Simulation summary

We ran HISS on an oxygen vacancy (V_O) in the vicinity of the β-Ga$_2$O$_3$($\bar{2}$01)/amorphous SiO$_2$ interface (1.2 Å into the β-Ga2O3 from interface 2, at a site bonded to 3 Ga + 1 Si) (remark: one site in one model; a metastable level in HSE06; the same calculation in HSE06 missed its lab check) and found that its charge transition level (CTL) +1/0 with the β-Ga$_2$O$_3$ VBM set to zero is 3.58 eV.